Computed values

monoclinic hafnium dioxide, Zr replacing Hf paired with Ti replacing Hf (Zr_Hf–Ti_Hf), charge -1, spin 1/2, about C1 symmetry, nucleus: Ti with 7 O at 2.03 to 2.32 Å, part of the defect and with the most spin
functional: DD-PBE0 on HSE06 geometries
remark: transition-metal guests' couplings missed their lab check; much of the isotropic part may be the PAW potential's error; the orbital term is left out, and may be large
⁴⁷Ti Fermi contact term a_iso: 42.4 MHz

amorphous SiO2 between TiN(001) electrodes with 1.7 more O per nm², O atom (bonded to 1 Si at 1.59 Å and 1 Ti at 1.88 Å with an angle of 148°; 3.2 Å from the defect's centre; 2.1 Å into the amorphous SiO2 from the electrode's outer plane) at O on N's site (in the electrode's outer plane) in a stack
functional: PBEsol ΔSCF on r²SCAN geometries
remark: atoms' shifts narrowly missed their lab check; one small model of the interface
change in the same atom's O 1s binding energy on introducing the defect: 0.07 eV
O 1s core-level shift in the initial-state approximation, with respect to the same atom in the absence of the defect: 0.06 eV
screening part of the defect-induced O 1s core-level shift (same atom, with vs. without the defect): 0.01 eV

3C-silicon carbide, Fe replacing Si (Fe_Si), 3C polytype, charge +2, spin 1, about Td symmetry, nucleus: Si with 4 C at 1.87 to 1.92 Å, 3.11 Å from the atom with the most spin, mean of 12 alike
functional: PBEsol on HSE06 geometries
remark: may be spin-contaminated; the isotropic part lacks core polarization
isotropic ²⁹Si hyperfine parameter A_iso: -8.87 MHz
axial spin-dipolar term b of the ²⁹Si A-tensor (A∥ = a_iso + 2b): -1.59 MHz

the reactant complex of the gas-phase abstraction Al(CH3)3 + O → Al(CH2)(CH3)2 + OH, triplet
functional: ωB97X-D3(BJ)
S − ΣS(free reactants) at 298 K, 1 bar: -99.6 J/(mol K)
internuclear distance R(Al–O) of the additional bond between the two reactant fragments: 1.76 Å
Mayer bond order of the additional Al–O bond between the two reactants: 1.08
Hirshfeld charge of the first reactant fragment: 0.30 e
net spin population on the first reactant fragment: 1.04